DFT results

WMo5Al2 in P-4m2, Ti substituting for W, 1 in 4 by HSE06 => DOS within ~0.4 eV of EF 0.324 states/eV per atom
Mg3Y3Rh2Zn in P31m, Lu substituting for Y, 1 in 9 by HSE06 => DOS within ~0.4 eV of EF 0.532 states/eV per atom
Ti3NbZn8 in P3m1, point defect Al_Zn (site 1 of 4), 1 in 24 by r²SCAN+rVV10 => DOS within ~0.4 eV of EF 0.526 states/eV per atom, spin polarisation near the Fermi level -22.87 %, cell spin magnetic moment 12.58 μB, maximum local spin moment 1.224 μB
HfZrNi2Ge2 in Pmn2_1 by HSE06 => DOS within ~0.4 eV of EF 0.196 states/eV per atom
Pt5S4Se5Te in P3m1, neutral Pt vacancy (site 2 of 5), 45-atom cell by r²SCAN+D3(BJ) => DOS within ~0.4 eV of EF 0.283 states/eV per atom
SrRuO3 in I4/mcm by PBEsol+SOC => DOS within ~0.4 eV of EF 0.561 states/eV per atom, maximum local spin moment 1.146 μB, maximum on-site orbital magnetic moment (absolute value) 0.005 μB [measured: SrRuO3 (perovskite, Pnma): ordered moment 1.4 μB (for Ru, neutron diffraction)]
FeCoSi in Pnma, point defect Ga_Si, 25% Ga by optB86b-vdW => DOS within ~0.4 eV of EF 1.055 states/eV per atom, spin polarisation near the Fermi level -35.06 %, cell spin magnetic moment 9.257 μB, maximum local spin moment 2.147 μB
BaLaPd2Sb2 in P-3m1 by r2SCAN (remark: doubtful) => DOS within ~0.4 eV of EF 0.390 states/eV per atom
MgTaRuCo in F-43m by PBEsol => DOS within ~0.4 eV of EF 0.311 states/eV per atom
Ta5NbAs3P3 in P3m1 by HSE06 => DOS within ~0.4 eV of EF 0.129 states/eV per atom
La3N2S in P-3m1 by SCAN+rVV10 => DOS within ~0.4 eV of EF 0.257 states/eV per atom
HfTi5Te18 in P1 by HSE06+D3(BJ) => DOS within ~0.4 eV of EF 0.274 states/eV per atom
A15 V3Au, point defect Cd_V, 1 in 24 by r2SCAN => DOS within ~0.4 eV of EF 1.218 states/eV per atom
Sr3Cu2Zn2As4 in P-3m1 by HISS => DOS within ~0.4 eV of EF 0.006 states/eV per atom
Sc3Co2In4 in P-6, point defect Sc_In⁰ (10-fold site), 27-atom cell by HISS => DOS within ~0.4 eV of EF 0.300 states/eV per atom, spin polarisation near the Fermi level -6.24 %, cell spin magnetic moment 4.509 μB, maximum local spin moment 1.745 μB
PdF5 in C2/c, neutral F vacancy (site 2 of 3), 36-atom cell by HSE06+D3(BJ) => DOS within ~0.4 eV of EF 0.431 states/eV per atom